DFT results

hexagonal ScZn$_2$Se$_3$F [P-6m2] | DFT-PBEsol | cell volume per atom 17.2 Å3/atom